1. half-Heusler TiPtGe (space group F-43m), -1.5% biaxial strain in the (110) plane: r2SCAN mean atomic volume 17.2 Å³ per atom
2. Al<sub>2</sub>In<sub>2</sub>NP<sub>3</sub> (space group No. 25), uniaxial strain ∥ [010]: +3%: PBEsol mean atomic volume 20.0 Å³ per atom
3. Ga3Al3P2Sb4 (space group P3m1): r2SCAN mean atomic volume 26.1 Å³ per atom
4. Al3As2Sb (space group P3m1), +2% biaxial strain in the (0001) plane: PET-MAD-S 1.6 (machine-learned potential) mean atomic volume 25.8 Å³ per atom
5. LuSeCl (space group No. 216): r2SCAN mean atomic volume 24.6 Å³ per atom
6. MgLa2GeO6 (space group C2/m): r2SCAN mean atomic volume 11.7 Å³ per atom
7. H<sub>3</sub>OI (space group No. 160): r2SCAN+D3(BJ) mean atomic volume 16.4 Å³ per atom
8. Al<sub>3</sub>GaInP<sub>5</sub> (space group No. 44), (001) biaxial strain, ε = +0.5%: GFN1-xTB (tight binding) mean atomic volume 22.6 Å³ per atom